{"compound": "alpha-Al2O3", "space_group": "R-3c", "system": "Rh on Al's site, net spin 1 μB at charge -3 and 0 μB at charge -4", "method": "r²SCAN + one-dimensional multiphonon theory with HSE06 coupling", "remark": "one charge is never the lowest (negative U); an unsure charge correction; the repulsion is overstated; depends on where the coupling is taken; such values missed their lab check badly, and real capture can be far faster", "electron capture cross section by direct multiphonon emission at 300 K for the defect in charge state -3 [cm²]": 4e-23}
{"compound": "diamond cubic Si", "space_group": "Fd-3m", "system": "Sb on Si's site next to interstitial N, net spin 0 μB at charge +2 and 1 μB at charge +1", "method": "HISS + one-dimensional multiphonon theory with HSE06 coupling", "remark": "such values missed their lab check badly, and real capture can be far faster", "direct multiphonon-emission cross section for valence-band hole capture at 300 K, q = +1 [cm²]": 1e-16}
{"compound": "indium phosphide (InP)", "system": "hydrogen interstitial defect (H_i), μ_tot(q = 0) = 1 μB, μ_tot(q = -1) = 0 μB, q = 0 in a metastable atomic configuration", "method": "DD-r²SCAN + one-dimensional multiphonon theory with HSE06 coupling", "remark": "one charge is never the lowest (negative U); such values missed their lab check badly, and real capture can be far faster", "electron capture cross section by direct multiphonon emission at 300 K for the defect in charge state 0 [cm²]": 6.4e-16}
{"compound": "monoclinic hafnia", "space_group": "P21/c", "system": "molybdenum dopant on a hafnium site (Mo_Hf), N↑ − N↓ equivalent to 2 μB at q = -2 and 1 μB at q = -3", "method": "DD-r²SCAN + one-dimensional multiphonon theory with HSE06 coupling", "remark": "one charge is never the lowest (negative U); the carrier changes its orbital on the way; from an extrapolated curve; such values missed their lab check badly, and real capture can be far faster", "electron capture cross section by direct multiphonon emission at 300 K for the defect in charge state -2 [cm²]": 5.9e-22}
{"compound": "4H-silicon carbide", "space_group": "P63mc", "system": "silicon self-interstitial (Si_i), μ_tot(q = +4) = 0 μB, μ_tot(q = +3) = 1 μB, q = +3 in a metastable atomic configuration", "method": "HISS + one-dimensional multiphonon theory with HSE06 coupling", "remark": "one charge is never the lowest (negative U); an unsure charge correction; from an extrapolated curve; other routes probably dominate; such values missed their lab check badly, and real capture can be far faster", "electron capture cross section by direct multiphonon emission at 300 K for the defect in charge state +4 [cm²]": 4.6e-19}
{"compound": "InGaZnO4", "space_group": "P2/m", "system": "Rh on Ga's site, with its cations ordered, net spin 0 μB at charge +2 and 1 μB at charge +1", "method": "DD-r²SCAN + one-dimensional multiphonon theory with HSE06 coupling", "remark": "a lower electronic state was found; such values missed their lab check badly, and real capture can be far faster", "direct multiphonon-emission cross section for valence-band hole capture at 300 K, q = +1 [cm²]": 1.6e-18}
{"compound": "β-Si3N4", "space_group": "P63/m", "system": "Ga on Si's site, net spin 1 μB at charge 0 and 0 μB at charge -1", "method": "r²SCAN + one-dimensional multiphonon theory with HSE06 coupling", "remark": "from an extrapolated curve; near or past the s-wave limit, so it only shows fast capture; such values missed their lab check badly, and real capture can be far faster", "direct multiphonon-emission cross section for valence-band hole capture at 300 K, q = -1 [cm²]": 5.7e-14}
{"compound": "gallium nitride (GaN)", "system": "nickel interstitial defect (Ni_i), N↑ − N↓ equivalent to 1 μB at q = +1 and 0 μB at q = 0", "method": "HSE06 + one-dimensional multiphonon theory", "remark": "from an extrapolated curve; depends on where the coupling is taken; such values missed their lab check badly, and real capture can be far faster", "direct multiphonon-emission cross section for valence-band hole capture at 300 K, q = 0 [cm²]": 2.1e-22, "direct multiphonon-emission cross section for valence-band hole capture at 150 K, q = 0 [cm²]": 3.1e-23, "direct multiphonon-emission cross section for valence-band hole capture at 450 K, q = 0 [cm²]": 1.9e-21, "hole capture coefficient C_p at 300 K by direct multiphonon capture, initial charge state 0 [cm³/s]": 2.1e-15, "local Arrhenius activation energy of the cross-section for capturing a hole at charge 0, near 300 K [eV]": 0.11}
{"compound": "beta-gallium(III) oxide", "space_group": "C2/m", "system": "nitrogen interstitial defect (N_i), μ_tot(q = +3) = 0 μB, μ_tot(q = +2) = 1 μB, q = +3 in a metastable atomic configuration", "method": "HISS + one-dimensional multiphonon theory with HSE06 coupling", "remark": "the same atoms are lower as another defect; other routes probably dominate; depends on where the coupling is taken; such values missed their lab check badly, and real capture can be far faster", "electron capture cross section by direct multiphonon emission at 300 K for the defect in charge state +3 [cm²]": 1.1e-19}
{"compound": "HfZrO4", "space_group": "Pc", "system": "Cu on Hf's site, net spin 4 μB at charge +1 and 3 μB at charge 0", "method": "DD-r²SCAN + one-dimensional multiphonon theory with HSE06 coupling", "remark": "one charge is never the lowest (negative U); the same atoms are lower as another defect; the spin is unsure; the host also self-traps holes; such values missed their lab check badly, and real capture can be far faster", "direct multiphonon-emission cross section for valence-band hole capture at 300 K, q = 0 [cm²]": 3e-15}
{"compound": "germanium (Ge)", "system": "substitutional copper dopant (Cu_Ge), N↑ − N↓ equivalent to 2 μB at q = -1 and 1 μB at q = -2", "method": "HSE06 + one-dimensional multiphonon theory", "remark": "the spin is unsure; from an extrapolated curve; other routes probably dominate; such values missed their lab check badly, and real capture can be far faster", "electron capture cross section by direct multiphonon emission at 300 K for the defect in charge state -1 [cm²]": 1.3e-21, "electron capture cross section by direct multiphonon emission at 450 K for the defect in charge state -1 [cm²]": 3.1e-20, "nonradiative electron capture coefficient at 300 K, direct multiphonon emission, for a center initially in charge state -1 [cm³/s]": 3.3e-14, "E_σ for electron capture near 300 K, initial charge state q = -1 [eV]": 0.23}
{"compound": "aluminum nitride (AlN)", "system": "silicon dopant on a nitrogen site (Si_N), N↑ − N↓ equivalent to 2 μB at q = +3 and 3 μB at q = +2", "method": "HISS + one-dimensional multiphonon theory with HSE06 coupling", "remark": "one charge is never the lowest (negative U); the spin is unsure; a lower electronic state was found; one vibration describes it poorly; the repulsion is overstated; such values missed their lab check badly, and real capture can be far faster", "direct multiphonon-emission cross section for valence-band hole capture at 300 K, q = +2 [cm²]": 2.5e-19}
{"compound": "monoclinic zirconium dioxide", "space_group": "P21/c", "system": "indium dopant on a zirconium site (In_Zr), N↑ − N↓ equivalent to 1 μB at q = 0 and 0 μB at q = -1", "method": "DD-r²SCAN + one-dimensional multiphonon theory with HSE06 coupling", "remark": "the same atoms are lower as another defect; the host also self-traps holes; from an extrapolated curve; near or past the s-wave limit, so it only shows fast capture; such values missed their lab check badly, and real capture can be far faster", "direct multiphonon-emission cross section for valence-band hole capture at 300 K, q = -1 [cm²]": 1.1e-12}
{"compound": "hafnon (hafnium silicate)", "system": "silicon vacancy (V_Si), N↑ − N↓ equivalent to 2 μB at q = 0 and 1 μB at q = -1", "method": "HISS + one-dimensional multiphonon theory with HSE06 coupling", "remark": "the same atoms are lower as another defect; from an extrapolated curve; other routes probably dominate; such values missed their lab check badly, and real capture can be far faster", "direct multiphonon-emission cross section for valence-band hole capture at 300 K, q = -1 [cm²]": 5.5e-18}
{"compound": "α-quartz silica", "system": "fluorine–hydrogen defect pair (F_i–H_i), μ_tot(q = +1) = 1 μB, μ_tot(q = 0) = 0 μB, q = 0 in a metastable atomic configuration", "method": "DD-r²SCAN + one-dimensional multiphonon theory with HSE06 coupling", "remark": "from an extrapolated curve; such values missed their lab check badly, and real capture can be far faster", "direct multiphonon-emission cross section for valence-band hole capture at 300 K, q = 0 [cm²]": 5e-15}
{"compound": "hexagonal lanthana", "system": "yttrium dopant on a lanthanum site (Y_La), N↑ − N↓ equivalent to 0 μB at q = 0 and 1 μB at q = -1", "method": "r²SCAN + one-dimensional multiphonon theory with HSE06 coupling", "remark": "one charge would lose its carrier to a band; from an extrapolated curve; such values missed their lab check badly, and real capture can be far faster", "electron capture cross section by direct multiphonon emission at 300 K for the defect in charge state 0 [cm²]": 2.5e-18}